DFT results

Within rVV10, trigonal selenium (-2.25% [11-20] uniaxial strain) is found to have an average electron effective mass of 0.12 m₀. Ga6PAs5 [P3m1] was studied in LDA, where its lattice parameter a equals 3.942 Å, its lattice parameter c equals 19.29 Å, its volumetric mass density equals 5.271 g cm⁻³ and its average distance from each atom to its closest neighbor equals 2.403 Å.